HSE06 gives a Ru_Hf center in monoclinic HfO2 (charge +1, spin 3/2, about C1 symmetry, nucleus: Hf with 7 O at 2.03 to 2.22 Å, 3.18 Å from the atom with the most spin) (remark: hardly checked against measurements for such a metal; the isotropic part lacks core polarization) a principal ¹⁷⁷Hf hyperfine value (smallest in size) of 7.98 MHz, a principal ¹⁷⁷Hf hyperfine value (middle in size) of 8.42 MHz and a principal ¹⁷⁷Hf hyperfine value (largest in size) of 10.6 MHz.

rev-vdW-DF2 gives Al/Sc-terminated Al3Sc(111) with one Sc atom 4.9 Å below the surface replaced by C (C relaxes off the site) (remark: this method missed its lab check on pure metals) a substitution energy (C taken from gaseous CH4 minus 2 H2, Sc returned to solid Sc) of 4.51 eV.

rev-vdW-DF2 gives the elementary step Al(CH3)2Cl* + RuCl4* → Al(CH3)2Cl2* + RuCl3* on Al-terminated RuAl(100) (remark: this method missed its lab check; close to its periodic image, so may depend on the cell's size; further bonds break past the saddle) an activation barrier from the separately adsorbed reactants of 0.75 eV.

HISS + one-dimensional multiphonon theory with HSE06 coupling predicts that interstitial Ti in β-Si3N4 (space group P63/m) (net spin 2 μB at charge 0 and 1 μB at charge -1, in a metastable form at charge -1) (remark: one charge is never the lowest (negative U); such values missed their lab check badly, and real capture can be far faster) has a direct multiphonon capture cross-section at 300 K (electron capture at charge 0) of 1.7e-17 cm².

r²SCAN+rVV10 gives wurtzite AlN with Ca on 4.17% of the cation sites and Si on 4.17% of the cation sites (stress-free, one quasi-random Al44Ca2Si2N48 cell, single domain) a clamped-ion piezoelectric constant e33 of -0.44 C/m², an internal-strain part of the piezoelectric constant e33 of 1.92 C/m² and a clamped-ion elastic constant C33 of 462 GPa.

LDA on PBEsol geometries predicts that randomly placed Os vacancies in OsSi (space group Pm-3m) (6.1 per 100 lattice sites, or 12% of the Os sites) has a density of states at the Fermi level of 0.23 states/(eV atom).

PBEsol predicts that grain-boundary In in fcc Cu (Σ17 symmetric tilt, (410) plane, [001] axis) (one solute atom per 0.79 nm²) (remark: only its sign in r2SCAN was checked against measurements) has a Rice-Wang change in the work of separation per solute atom (negative if embrittling) (solute at its most stable site on either fracture surface) of -0.17 eV.

r²SCAN ΔSCF on r²SCAN+rVV10 geometries gives a surface Co atom (bonded to 7 Si, and to Si of the adsorbate; 0.5 Å below the adsorbate-free surface's top heavy atom) beside reacted SiH4 (split into SiH3 (on Co) and H (on Co and Si)) on bare CoSi2(111), ending in a Si-Co-Si trilayer (coverage 0.91 per nm²) (remark: its lab check passed, but had no case like this; its calibration, in a metal, may not carry over; other products may be lower) a core-level Co 2p3/2 binding energy (from the Fermi level, calibrated to one measured line) of 778.54 eV.

harmonic transition-state theory on rev-vdW-DF2 predicts that the H-transfer step from adsorbed SiH2F to the Ir(211) surface, SiH2F* → SiHF* + H* (remark: this method missed its lab check on barriers; a pose with a barely broken bond is lower; the saddle is mainly another motion than the bond's breaking) has a log10 of the forward rate constant in s⁻¹ (200 °C) of 11.9, a log10 of the forward rate constant in s⁻¹ (300 °C) of 12.1 and a log10 of the forward rate constant in s⁻¹ (400 °C) of 12.3.

r2SCAN predicts that the self-trapped-hole peroxide state (q = +2) in amorphous InGaZnO4 quenched at 270 K/ps (on atoms within a few Å of an O site at the top of the valence band, originally bonded to Zn at 1.84 Å, Ga at 1.89 Å, Zn at 1.92 Å) (remark: a learned potential made the glass; not checked against measurements, and a related check on crystals missed; one site in one model; the holes would rather be in the valence band) has a transition level below conduction band (+2/0) of 1.44 eV and a transition level above valence band (+2/0) of -0.03 eV.

transition-state theory on HSE06-D3(BJ)//r²SCAN+rVV10 gives the reaction Si-H* + Ru(EtCp)2 → Si-Ru(EtCp)* + EtCpH (Ru(EtCp)2 = bis(ethylcyclopentadienyl)ruthenium) at a full inhibitor layer of (dimethylamino)trimethylsilane (bound by SiMe3(NMe2) + H* → SiC3H9* + C2H7N; 3.4 per nm²) on Si(100)-(2×1), with one OH and one H on each dimer, and every OH on the same side of the row (1.18 nm² cell, gas at 10 Pa) (remark: not checked against measurements; crowded by its periodic images; from a constrained structure, not a true saddle; with estimated vibrations) a log10 of the rate constant of the reaction from the adsorbed state in s⁻¹ (250 °C) of -63.7.

ωB97M-V//ωB97X-D3(BJ) gives the gas-phase DI process e⁻ + MoCl(CO)4 → 2e⁻ + MoCl(CO)3⁺ + CO (remark: not checked against measurements; far from the other functionals) a thermochemical threshold energy at 0 K of 9.09 eV.

r²SCAN+rVV10//rev-vdW-DF2 gives adsorbed CH3NC(CH3)NC on Ru(0001) (remark: the same calculation in rev-vdW-DF2 missed its lab check) a formation energy (against CH4(g), NH3(g) and H2(g)) of 4.17 eV.

PBEsol Born charges predicts that the cell's unreacted O-H bonds (5, held in place) around the step O-SiH2I* + H2O → O-SiH2(OH)* + HI (earlier: SiH2I2 binds at O-H and loses I as HI) on low-cristobalite SiO2(101) (single-silanol coverage: 4.9 nm⁻²) (1.6 nm² cell) (remark: not checked against measurements; rough, from few k-points) has a summed infrared intensity of their stretches (before the step, field normal to the surface) of 35 km/mol.

PBEsol predicts that randomly placed Ta atoms on Si sites in TaSi2 (space group P6222) (3.2 per 100 lattice sites, or 5% of the Si sites) has a density of states at the Fermi level of 0.39 states/(eV atom).

LDA gives Dy:Hf0.5Zr0.5O2 in the antipolar Pbca phase, 18.8 cation% Dy, with compensating V_O on 4.69% of O sites (stress-free, one quasi-random Hf13Zr13Dy6O61 cell) (remark: not checked against measurements; the polar phase is strongly distorted; a more distorted form of the stress-free polar phase is lower; the antipolar phase is strongly distorted; a more distorted form of the stress-free antipolar phase is lower) an energy relative to the polar Pca21 phase of -22.2 meV per formula unit.

rev-vdW-DF2//r²SCAN+rVV10 predicts that MoOCl4 adsorbed on a-Si2N2O (NH2: 1.7 nm⁻², OH: 3.4 nm⁻², NH: 3.4 nm⁻²) (1.18 nm² cell) (remark: not checked against measurements; one patch of a glass that a learned potential made; the slab has a lower form) has a molecular adsorption energy (negative if bound) of -0.97 eV.

PBEsol predicts that a perovskite cell of 8 SrTiO3 units with 3 of its strontium atoms replaced by calcium (one quasi-random cell, stress-free, space group Pm, pseudocubic axes a ≤ b ≤ c) (remark: the same calculation in PBEsol on the r2SCAN+rVV10 structure missed its lab check) has an optical permittivity along a of 6.21, an optical permittivity along b of 6.18 and an optical permittivity along c of 5.99.

a collision-limit estimate on PBE0-D3(BJ) predicts that the gas-phase reaction Zr(NMe2)3(acac) → Zr(NMe2)3 + acac (acac: acetylacetonato) (remark: not checked against measurements) has a log10 of an upper bound on the high-pressure rate constant in s⁻¹ (200 °C) of -32.8, a log10 of an upper bound on the high-pressure rate constant in s⁻¹ (300 °C) of -23.5 and a log10 of an upper bound on the high-pressure rate constant in s⁻¹ (400 °C) of -16.9.

r2SCAN predicts that polar orthorhombic (Pca21) ZrO2 with Ba on 6.25% of the cation sites and compensating vacancies on 3.12% of the O sites (stress-free, one quasi-random Zr30Ba2O62 cell) (remark: not checked against measurements) has a lattice constant a of 5.331 Å, a lattice constant b of 5.072 Å and a lattice constant c of 5.160 Å.

r²SCAN+rVV10//rev-vdW-DF2 gives Si_ad on W(110) (remark: the same calculation in rev-vdW-DF2 missed its lab check) a formation energy (against SiH4(g) and H2(g)) of -1.42 eV.

B2GP-PLYP-D3(BJ)//ωB97X-D3(BJ) gives the reaction RuOBr4(g) + e⁻ → RuOBr3⁺(g) + Br(g) + 2e⁻ (remark: not checked against measurements) a thermochemical threshold energy at 0 K of 10.57 eV.

CCSD(T)//ωB97X-D3(BJ) gives the gas-phase dissociation Cu(OH)2 → Cu(OH) + OH (remark: not checked against measurements) a bond dissociation energy at 0 K of 2.93 eV.

r2SCAN gives a H_i center in 4H-SiC (space group P63mc) (in the lowest form on its migration path) (remark: a rival form or path lies close; not checked against measurements) a lowest principal value of the elastic dipole (positive if it expands the crystal) (charge -1, Fermi level at the valence band top) of 2.0 eV, a middle principal value of the elastic dipole (positive if it expands the crystal) (charge -1, Fermi level at the valence band top) of 2.0 eV and a highest principal value of the elastic dipole (positive if it expands the crystal) (charge -1, Fermi level at the valence band top) of 6.9 eV.

RPBE on r²SCAN geometries predicts that Sn on Al's site in TiAl3 (space group I4/mmm) (the lowest of the inequivalent sites) (remark: not checked against measurements) has a solution energy (against bulk Sn and bulk Al) of 0.42 eV.

rev-vdW-DF2 gives an ordered monolayer of the thiol C18H38S (R-SH → RS* + H*, R = octadecyl, H* on a surface anion) on bare wurtzite ZnO(10-10) (3.98 molecules per nm², 2 per cell) a number of gauche bonds in the tails of 0 per cell, a mean number of bonds to the surface of 1.5 per molecule and a mean bond length from the molecule's S to the surface's Zn of 2.35 Å.

transition-state theory on r²SCAN-D4//PBE0-D3(BJ) gives the gas-phase reaction CdMe2 + HF → CdMeF + CH4 (remark: not checked against measurements; the barrier from the reactants' complex may be much higher) a log10 of the rate per molecule in s⁻¹ under 100 Pa of the co-reactant (200 °C) of 2.2, a log10 of the rate per molecule in s⁻¹ under 100 Pa of the co-reactant (300 °C) of 2.5 and a log10 of the rate per molecule in s⁻¹ under 100 Pa of the co-reactant (400 °C) of 2.8.

HISS predicts that a regular In–O bond near the a-SiO2/a-InGaZnO4 interface (model 2) (0.4 Å into the amorphous SiO2 from interface 1, total charge 0, reaction: among the atoms of In-O + HCl, a step that breaks In-O, In-O and In-O and forms In-O, In-O, In-Cl and Zn-O) (remark: one path at one site in one model; an end point may not be fully relaxed; may include a change elsewhere in the stack; not checked against measurements) has an energy of the initial state relative to the neutral site alone and HCl in the gas of 0.90 eV.

optB88-vdW//rev-vdW-DF2 predicts that SiClI3(ads) → SiI3(ads) + Cl(ads) on Si-terminated PtSi(011) (axes b < a < c) (remark: the same calculation in rev-vdW-DF2 missed its lab check; the path may rise further; it probably has a faster way to split; only an estimate, as no saddle converged) has an energy of the transition state relative to the gas-phase reactant of -0.77 eV.

a collision-limit estimate on r²SCAN-D4//PBE0-D3(BJ) predicts that the gas-phase reaction In(CF3)Cl2 → InCl2 + CF3 (remark: not checked against measurements) has a log10 of an upper bound on the high-pressure rate constant in s⁻¹ (200 °C) of -4.4, a log10 of an upper bound on the high-pressure rate constant in s⁻¹ (300 °C) of -0.5 and a log10 of an upper bound on the high-pressure rate constant in s⁻¹ (400 °C) of 2.3.

a collision-limit estimate on PBE0-D3(BJ) gives the gas-phase reaction Ga(OH)2 → Ga(OH) + OH (remark: not checked against measurements) a log10 of an upper bound on the high-pressure rate constant in s⁻¹ (200 °C) of -6.2, a log10 of an upper bound on the high-pressure rate constant in s⁻¹ (300 °C) of -2.1 and a log10 of an upper bound on the high-pressure rate constant in s⁻¹ (400 °C) of 0.7.

scalar-relativistic LDA predicts that an isolated pair of neutral K and Tl atoms (lowest electronic state found, head-on collision, by centre-of-mass energy) (remark: not checked against measurements; lacks spin-orbit coupling, which matters here) has a distance of closest approach (at 1 eV) of 2.337 Å, a distance of closest approach (at 3 eV) of 2.089 Å, a distance of closest approach (at 10 eV) of 1.767 Å, a distance of closest approach (at 30 eV) of 1.460 Å and a distance of closest approach (at 100 eV) of 1.140 Å.